Computed values

(001)-oriented polar orthorhombic Hf<sub>0.5</sub>Zr<sub>0.5</sub>O<sub>2</sub> (space group Pca2_1) between short-circuited (110)-oriented molybdenum electrodes, single-domain ordered alloy film of 8 cation planes, atomically sharp contacts to bcc molybdenum strained to match it, P with respect to cubic fluorite, 1/2 additional nitrogen per outermost cation at the upper contact, polarized toward the lower contact by PBEsol on r²SCAN+rVV10 geometries (remark: not checked against measurements) → top-interface CBO shift from the stoichiometric-interface value -0.12 eV
(001)-oriented polar orthorhombic Hf<sub>0.5</sub>Zr<sub>0.5</sub>O<sub>2</sub> (space group Pca2_1) between short-circuited (110)-oriented tungsten electrodes, 8 cation planes thick, ordered alloy, bcc W strained to fit the film, abrupt single-domain model, polarization counted from cubic fluorite, with 1/2 O removed and 1/2 F added for each outermost cation at its top interface, polarized away from the top interface by r²SCAN+rVV10 (remark: not checked against measurements) → top-interface CBO shift from the stoichiometric-interface value -0.24 eV